Simulation summary

When the gas-phase dissociative electron attachment e⁻ + GaMe2(OMe) → GaMe2⁻ + OCH3 is calculated with PBE0-D3(BJ)//ωB97X-D3(BJ) (remark: not checked against measurements), the thermodynamic threshold energy at 0 K is 2.97 eV.
When one Re atom on suspended single-layer 1H-WS2 containing one W vacancy is calculated with r2SCAN+rVV10 (remark: this method missed its lab check; a second code binds it more weakly), the maximum binding energy over all sites, relative to the free atom (positive = bound) is 12.82 eV.
We ran r2SCAN+rVV10 on the reaction P=O + NH3 → P(NH2)-OH of one molecule with one P=O bond in amorphous Si28B6P4O75 (BPSG, 3 B : 2 P : 14 Si) (at one 1.46 Å bond picked for a low product, with the attacked P bonded to 4 O, and the double bond's O to 1 P) (remark: barely checked against measurements; the glass is a bond-switching model; other bonds change too; probably about 0.2 eV too low, to judge by coupled cluster on molecules; includes the molecule's move from another atom, where it may react more easily) and found that its reaction barrier measured from the molecule's most stable state beside the bond is 3.43 eV.
We ran a mean-field microkinetic model on optB88-vdW//rev-vdW-DF2 (worse than guessing on published processes) on thermal atomic layer deposition of NiSi2 from Ni(CO)4 followed by SiH3CH3 on the Si-terminated NiSi2(111) surface (doses: 10 Pa for 2 s then 100 Pa for 10 s, with 5 s purges) (remark: this model missed its lab check; growth from the precursor alone may be false; the model has no sink for the precursor's carbon, so any that stays limits growth; saturation is unsure, as dense layers rebuild the surface; unlimited, CVD-like growth from an endless supply of gas, with solid C favoured) and found that its net Ni growth per cycle at 400 °C is 0.24 atoms/nm² and its net Si growth per cycle at 400 °C is 0.48 atoms/nm².